non-crystalline InGaZnO4 formed by cooling at 270 kelvin per picosecond, O atom (neighbours Ga at 1.88 Å (which has 4 O), In at 2.18 Å (6 O), In at 2.26 Å (5 O), In at 2.29 Å (5 O); 2.72 Å from the defect) at an O vacancy (charge 0; the missing O was bonded to 2 In and 2 Zn; nearest metals Zn at 1.5 Å, Zn at 1.9 Å, In at 1.9 Å, In at 2.4 Å and Ga at 3.5 Å), 1 eV broadening, energy scale calibrated to ZnO's measured peak / LAK with a full core hole on r2SCAN geometries (remark: not checked against measurements; a learned potential made the glass) / O K-edge XAS peak cross-section (1st of 2 peaks): 1.02 Mb / oxygen K-edge photoabsorption cross section at peak 2 of 2: 1.06 Mb
reaction Mo(CH3)Cp2Cl* → MoCp2Cl* + CH3* on Mo(110) / harmonic transition-state theory on r2SCAN+rVV10//rev-vdW-DF2 (remark: the same calculation in rev-vdW-DF2 missed its lab check on barriers; the barrier may be far too high, as the path may not begin at the reactant's lowest pose; no saddle was found on the path) / 200 °C forward rate constant, log10(k/s⁻¹): 6.7 / 300 °C forward rate constant, log10(k/s⁻¹): 7.7 / 400 °C forward rate constant, log10(k/s⁻¹): 8.5 / log10 of the reverse rate constant in s⁻¹ at 300 °C, per site at unit coverages: 5.1